N2O* → NO* + N* on Mo(110) already carrying 10.7 × 10¹⁴ CO/cm² (1.12 nm² cell) was studied in harmonic transition-state theory on rev-vdW-DF2 (remark: this method missed its lab check on clean surfaces' barriers; the barrier may be too high, as the path starts above the reactants' lowest state; any barrier to entering the layer is left out), where its log10(sr) at 300 °C, with sr the reactive sticking coefficient without blocking by the layer equals 0.0.